[B2GP-PLYP-D3(BJ)//ωB97X-D3(BJ)] gas-phase dissociation GeCl4(PMe3) → GeCl3(PMe3) + Cl (remark: not checked against measurements): bond dissociation energy at 0 K = 3.21 eV
[HSE06] alpha-germanium monotelluride, substitutional Zr on the Ge site: distance from the Zr atom to its nearest neighbour, Te (charge +2) = 2.91 Å, displacement of the Zr atom from the lattice site (charge +2) = 0.44 Å, distance from the Zr atom to its nearest neighbour, Te (charge +1) = 2.74 Å, displacement of the Zr atom from the lattice site (charge +1) = 2.72 Å, distance from the Zr atom to its nearest neighbour, Te (charge 0) = 2.74 Å, displacement of the Zr atom from the lattice site (charge 0) = 2.77 Å